NaTlS2 (P63/mmc), element: Na | r2SCAN, harmonic | lowest optical phonon frequency ω_opt(Γ) in r2SCAN (< 0 if imaginary): 24 1/cm | r2SCAN maximum zone-center phonon frequency without the nonanalytic correction: 273 1/cm | lowest cell-doubling phonon frequency (r2SCAN, negative if imaginary): 16 1/cm | largest imaginary phonon frequency (r2SCAN, given as negative, 0 if none): 0 1/cm | r²SCAN maximum phonon frequency ω_max: 273 1/cm | r²SCAN mean phonon frequency: 146 1/cm
KAlS2 (I-42d) | r2SCAN, harmonic | lowest optical phonon frequency ω_opt(Γ) in r2SCAN (< 0 if imaginary): 73 1/cm | r2SCAN maximum zone-center phonon frequency without the nonanalytic correction: 454 1/cm | lowest cell-doubling phonon frequency (r2SCAN, negative if imaginary): -39 1/cm | largest imaginary phonon frequency (r2SCAN, given as negative, 0 if none): -39 1/cm | r²SCAN maximum phonon frequency ω_max: 522 1/cm
LaPtIn4 (Cmcm) | r2SCAN, harmonic | lowest optical phonon frequency ω_opt(Γ) in r2SCAN (< 0 if imaginary): 43 1/cm | r2SCAN maximum zone-center phonon frequency without the nonanalytic correction: 186 1/cm | lowest cell-doubling phonon frequency (r2SCAN, negative if imaginary): 26 1/cm | largest imaginary phonon frequency (r2SCAN, given as negative, 0 if none): 0 1/cm | r²SCAN maximum phonon frequency ω_max: 187 1/cm | r²SCAN mean phonon frequency: 101 1/cm
Tl2CdSnSe4 (I-42m) | r2SCAN+rVV10, harmonic | lowest optical phonon frequency ω_opt(Γ) in r2SCAN (< 0 if imaginary): 25 1/cm | r2SCAN maximum zone-center phonon frequency without the nonanalytic correction: 241 1/cm | lowest cell-doubling phonon frequency (r2SCAN, negative if imaginary): 17 1/cm | largest imaginary phonon frequency (r2SCAN, given as negative, 0 if none): 0 1/cm | r²SCAN maximum phonon frequency ω_max: 249 1/cm | r²SCAN mean phonon frequency: 102 1/cm